First-principles data

At the r²SCAN level, fct iron platinum shows a mean on-site force constant Φii of Fe of 116 N/m and a mean on-site force constant Φii of Pt of 192 N/m. At the r²SCAN level, calcium orthostannate (space group Pbam) shows a mean on-site force constant Φii of Ca of 154 N/m, a mean on-site force constant Φii of Sn of 397 N/m and a mean on-site force constant Φii of O of 174 N/m. According to r²SCAN+U, PdCoY2O6 (space group P2_1/c) has a mean on-site force constant Φii of Y of 203 N/m, a mean on-site force constant Φii of Co of 202 N/m, a mean on-site force constant Φii of Pd of 574 N/m and a mean on-site force constant Φii of O of 184 N/m. According to r²SCAN, lithium holmium tetraphosphate (space group C2/c) has a mean on-site force constant Φii of Li of 66 N/m, a mean on-site force constant Φii of Ho of 214 N/m, a mean on-site force constant Φii of P of 1046 N/m and a mean on-site force constant Φii of O of 397 N/m. According to r²SCAN+U, MoScO4 (space group Pbcn) has a mean on-site force constant Φii of Sc of 202 N/m, a mean on-site force constant Φii of Mo of 492 N/m and a mean on-site force constant Φii of O of 205 N/m. According to r²SCAN+U, terbium chromate(V) (space group I4_122) has a mean on-site force constant Φii of Tb of 207 N/m, a mean on-site force constant Φii of Cr of 733 N/m and a mean on-site force constant Φii of O of 232 N/m. At the r²SCAN+rVV10 level, CdAg2GeTe2Se2 (space group Fmm2) shows a mean on-site force constant Φii of Ag of 55 N/m, a mean on-site force constant Φii of Cd of 69 N/m, a mean on-site force constant Φii of Ge of 169 N/m, a mean on-site force constant Φii of Te of 115 N/m and a mean on-site force constant Φii of Se of 114 N/m. According to r²SCAN, magnesium orthosilicate (space group Fddd) has a mean on-site force constant Φii of Mg of 150 N/m, a mean on-site force constant Φii of Si of 767 N/m and a mean on-site force constant Φii of O of 298 N/m. At the r²SCAN+rVV10 level, rubidium tetraphenylborate (space group I-42m) shows a mean on-site force constant Φii of Rb of 44 N/m, a mean on-site force constant Φii of B of 486 N/m, a mean on-site force constant Φii of C of 759 N/m and a mean on-site force constant Φii of H of 226 N/m. According to r²SCAN+U, CrLi2Cl4 (space group C2/m) has a mean on-site force constant Φii of Li of 22 N/m, a mean on-site force constant Φii of Cr of 136 N/m and a mean on-site force constant Φii of Cl of 65 N/m. At the r²SCAN+U level, MoScCa2O6 (space group P2_1/c) shows a mean on-site force constant Φii of Ca of 118 N/m, a mean on-site force constant Φii of Sc of 259 N/m, a mean on-site force constant Φii of Mo of 500 N/m and a mean on-site force constant Φii of O of 184 N/m. According to r²SCAN, HgAg2SiS4 (space group I-42m) has a mean on-site force constant Φii of Ag of 46 N/m, a mean on-site force constant Φii of Hg of 60 N/m, a mean on-site force constant Φii of Si of 273 N/m and a mean on-site force constant Φii of S of 145 N/m. According to r²SCAN+rVV10, SnGeS3 (space group P2_1/c) has a mean on-site force constant Φii of Sn of 66 N/m, a mean on-site force constant Φii of Ge of 257 N/m and a mean on-site force constant Φii of S of 130 N/m. According to r²SCAN, BeZnSe2 (space group Pmn2_1) has a mean on-site force constant Φii of Zn of 114 N/m, a mean on-site force constant Φii of Be of 105 N/m and a mean on-site force constant Φii of Se of 153 N/m. According to r²SCAN, In4Pt4Y (space group P6_3/mmc) has a mean on-site force constant Φii of Y of 119 N/m, a mean on-site force constant Φii of Pt of 110 N/m and a mean on-site force constant Φii of In of 121 N/m. According to r²SCAN, AgAsTeO6 (space group P-31c) has a mean on-site force constant Φii of Ag of 43 N/m, a mean on-site force constant Φii of As of 538 N/m, a mean on-site force constant Φii of Te of 727 N/m and a mean on-site force constant Φii of O of 252 N/m.